Within HSE12, the (100) CuIn2PSe2 surface (I-4m2, No. 119) (8.2 Å film) is found to have an electron affinity of 4.23 eV.
the (010) Ga3Al2PAs4 surface (Cm, No. 8) (6.0 Å film) was studied in LDA, where its electron affinity equals 5.12 eV.
the (11-20) KCrOsO6 surface (P312, No. 149) (7.6 Å film) was studied in HSE (remark: not the ground state; doubtful: this k-mesh is coarse for a metal), where its electron affinity equals 5.62 eV.
The (111) surface of Li2PtH6 (Fm-3m) (11.4 Å film) was studied in r²SCAN, where its electron affinity equals 2.79 eV.
Within HSEsol+SOC, the (100) NaBGeO4 surface (I-4, No. 82) (4.8 Å film) is found to have an electron affinity of 0.98 eV.
the (11-20) MgZn2O3 surface (P-3m1, No. 164) (7.5 Å film) was studied in GGA-PBEsol, where its electron affinity equals 4.36 eV.
the (11-20) CsAgTeCl6 surface (P312, No. 149) (6.9 Å film) was studied in GGA-PBEsol, where its electron affinity equals 4.36 eV.
the (100) Na2ZnSiSe4 surface (I-4, No. 82) (13.3 Å film) was studied in r²SCAN, where its electron affinity equals 3.21 eV.
the (010) SrCa5Se6 surface (C2/m, No. 12) (18.9 Å film) was studied in r²SCAN, where its electron affinity equals 2.51 eV.
the (001) MgSi2O5 surface (Cmcm, No. 63) (19.2 Å film) was studied in HSE12s, where its electron affinity equals 3.12 eV.
Within r²SCAN, the (11-20) Rb2LiCoCl6 surface (P-3m1, No. 164) (10.3 Å film) is found to have an electron affinity of 5.11 eV.
The (10-11) surface of Ag2Cr2TiSe6 (P-31m) (8.3 Å film) was studied in r²SCAN, where its electron affinity equals 5.16 eV.
A (100)-oriented surface of aluminium niobate (AlNbO4) (I4_1md, No. 109) (9.7 Å film) was studied in r2SCAN+D3(BJ), where its electron affinity equals 5.37 eV.
Within r²SCAN, the (100) ordered Mg0.5Zn0.5O surface (P4/nmm, No. 129) (7.5 Å film) is found to have an electron affinity of 3.52 eV.
Within GGA-PBEsol, the (111) surface of Tl2PtCl6 (Fm-3m) (16.8 Å film) is found to have an electron affinity of 5.14 eV.
Within r²SCAN, a sheet of CrOCl (Pmmn) (1 layer) is found to have an electron affinity of 4.93 eV.